Calculated properties

compound  symmetry  case  functional  remark  result
AmOBr  -  2D sheet  PBEsol  doubtful  density of states within about 0.2 eV of the Fermi level 1.667 states/eV per atom; spin polarisation near the Fermi level 100 %
orthorhombic ZrIr₂Si  Cmcm, No. 63  -0.75% biaxial strain parallel to (010)  PBEsol  -  density of states within about 0.2 eV of the Fermi level 0.569 states/eV per atom; energy relative to the unstrained cell 2.580 meV/atom; mean in-plane stress, positive in tension -3.590 GPa
Ta2CoNiSi4  Pm  -  AM05  -  density of states within about 0.2 eV of the Fermi level 0.412 states/eV per atom
tetragonal La₂VAlO₆  P4/mmm, No. 123  -  r²SCAN  -  density of states within about 0.2 eV of the Fermi level 0.149 states/eV per atom; spin polarisation near the Fermi level 100 %; largest spin moment on one atom 1.498 μB
orthorhombic LaSn  Cmcm, No. 63  -  r²SCAN  -  density of states within about 0.2 eV of the Fermi level 0.742 states/eV per atom; mean Fermi velocity 3.537 10⁵ m/s
orthorhombic MoCu₂B₄  Immm, No. 71  +2.25% axial strain along [010] at fixed cross-section  PBEsol  -  density of states within about 0.2 eV of the Fermi level 0.572 states/eV per atom; energy relative to the unstrained cell 4.649 meV/atom; uniaxial stress, positive in tension 7.573 GPa
FeNi2Au  R-3m  -  PBEsol  -  density of states within about 0.2 eV of the Fermi level 0.914 states/eV per atom; mean Fermi velocity 3.619 10⁵ m/s; spin polarisation near the Fermi level -63.02 %; largest spin moment on one atom 2.694 μB
In2Ag2Sn3  I4/mmm  -  LDA  -  density of states within about 0.2 eV of the Fermi level 0.419 states/eV per atom
tetragonal HfMo₈  I4/mmm, No. 139  -  HISS  -  density of states within about 0.2 eV of the Fermi level 0.335 states/eV per atom
orthorhombic CuNi  Pmma, No. 51  in the CuPt lattice  TM  -  density of states within about 0.2 eV of the Fermi level 1.210 states/eV per atom; mean Fermi velocity 2.160 10⁵ m/s; spin polarisation near the Fermi level -65.40 %; largest spin moment on one atom 0.445 μB
tetragonal LaNiRhSn₂  P4/nmm, No. 129  -  PBEsol  -  density of states within about 0.2 eV of the Fermi level 0.532 states/eV per atom
hexagonal Ru₉Pt  P6̄m2, No. 187  -  BEEF-vdW  -  density of states within about 0.2 eV of the Fermi level 0.949 states/eV per atom
monoclinic Ti₂CuAl  P2₁/m, No. 11  -  PBEsol  -  density of states within about 0.2 eV of the Fermi level 0.744 states/eV per atom
CaNiAl4Ge2  R-3m  -  PBEsol  -  density of states within about 0.2 eV of the Fermi level 0.365 states/eV per atom
monoclinic In₄S₄SeTe  C2/m, No. 12  -  LDA  -  density of states within about 0.2 eV of the Fermi level 0.425 states/eV per atom
monoclinic Hf₂Nb₂B₃  C2/m, No. 12  -1% biaxial strain parallel to (001)  PBEsol  -  density of states within about 0.2 eV of the Fermi level 0.474 states/eV per atom; energy relative to the unstrained cell 3.285 meV/atom; mean in-plane stress, positive in tension -3.386 GPa